First-principles data

- the reaction SiCl2N(C(CH3)(NCH3))(CH3)* → SiClN(C(CH3)(NCH3))(CH3)* + Cl* on Si-terminated IrSi(011) (axes b < a < c): rev-vdW-DF2 (remark: this method missed its lab check) transition-state energy relative to the adsorbed reactant 0.03 eV
- Cl atom elimination from AsH2Cl upon gas-phase electron capture to leave the AsH2⁻ anion: CCSD(T)//ωB97X-D3(BJ) (remark: not checked against measurements) thermochemical threshold at 0 K 1.85 eV
- NCO⁻ formation from SeCl(NCO) by gas-phase DEA with loss of neutral SeCl: B2GP-PLYP-D3(BJ)//ωB97X-D3(BJ) (remark: not checked against measurements) thermochemical threshold at 0 K -1.05 eV
- interstitial H at the coincidence interface of B20 CoSi(001) with Ru(0001), one solute atom per 0.96 nm², matched at 5:15 surface cells, rotated by 11.6°, Ru strained by 2.5% and -1.4%: RPBE (remark: the same calculation in r2SCAN missed its lab check; an idealized interface, with no sites tried inside the Ru; the interface was relaxed in a higher electronic state; the host has moments that may be an artifact; the conductor would break within itself first) ΔW_sep per solute atom (Rice-Wang), solute on the Ru fracture surface, negative for embrittlement -0.69 eV
- amorphous SiO2 with 4.1 OH per nm², reaction O-H* + MoCp2H2 → O-MoH(C5H5)2* + H2 (MoCp2H2 = bis(cyclopentadienyl)dihydridomolybdenum) at a full inhibitor layer of bis(dimethylamino)dimethylsilane (bound by SiMe2(NMe2)2 + H* → SiC4H12N* + C2H7N; 2.1 per nm²), 1.45 nm² cell: optB88-vdW//r2SCAN+rVV10 (remark: not checked against measurements; one patch of a glass that a learned potential made; the separated products may be too high; the slab has a lower form) ΔE_rxn (separated reactants → separated products) 0.19 eV
- gas-phase ion-pair formation e⁻ + SiH2Me2 → SiHMe2⁺ + H⁻ + e⁻: r2SCAN-D4//ωB97X-D3(BJ) (remark: not checked against measurements) thermochemical threshold at 0 K 9.93 eV
- decomposition of adsorbed CCH2CHCH(O)CHC to adsorbed CHCH(O)CHC and adsorbed CH2C on the Ru(0001) surface: rev-vdW-DF2 (remark: this method missed its lab check) transition-state energy relative to the adsorbed reactant 0.67 eV
- bare TiN(100), surface Ti atom (bonded to 5 N, and to O of the adsorbate; 0.1 Å below the adsorbate-free surface's top heavy atom; one of 2 alike) beside intact adsorbed acetylacetone (enol), coverage 0.86 per nm²: RPBE ΔSCF on r2SCAN+rVV10 geometries (remark: its lab check passed, but had no case like this; its calibration, in a metal, may not carry over) Ti 2p3/2 core-level binding energy relative to E_F (calibrated against one experimental peak) 455.00 eV
- monolayer H-WSTe (Te-W-S from bottom to top) on monolayer WSe2 with AbA BaB stacking, stacking written from the bottom layer up, anion sites capitalized, lattice mismatch fully accommodated by strain: DFT (LDA) (remark: not checked against measurements) spacing of the atomic planes bounding the van der Waals gap 3.202 angstrom, out-of-plane potential difference (top minus bottom, in vacuum) -1254.0 mV, interlayer shear mode of rigid layers 19.7 cm^-1, interlayer breathing mode of rigid layers 27.8 cm^-1
- tetragonal (P42/nmc) HfO2 doped with Al on 6.25% of the cation sites, with compensating vacancies on 1.56% and uncompensated vacancies on 3.12% of the O sites, σ = 0, single SQS configuration, Hf30Al2O61: r2SCAN+rVV10 (remark: not checked against measurements; the tetragonal cell is distorted, and is tetragonal only on average) calculated energy gap (counting any defect levels) 1.80 eV
- am-InGaZnO4, O atom (bonded to 2 In and 2 Zn; 3.34 Å from the defect) at an O vacancy (charge +2; the missing O was bonded to 1 In, 1 Ga and 1 Zn; nearest metals In at 1.7 Å, Zn at 2.1 Å, Zn at 3.0 Å, Ga at 3.1 Å and Ga at 3.4 Å): LAK on r2SCAN geometries (remark: such values missed their lab check; a learned potential made the glass; includes a lasting rearrangement of the glass) ¹⁷O quadrupolar coupling constant C_Q 3.05 MHz
- single N-for-O substitution in an amorphous oxide with cation composition In:Ga:Zn = 2:2:1, where the host O had one 1.91 Å bond to Zn and three bonds to In of 2.14, 2.18 and 2.25 Å: DD-PBE0 (remark: a learned potential made the glass; not checked against measurements, and a related check on crystals missed; a single hole may be bound too weakly; one site in one model) charge-state transition level (+/0) under the CBM 1.31 eV, charge-state transition level (0/−) under the CBM 0.95 eV, charge-state transition level (+/0) referenced to the VBM 2.25 eV, charge-state transition level (0/−) referenced to the VBM 2.61 eV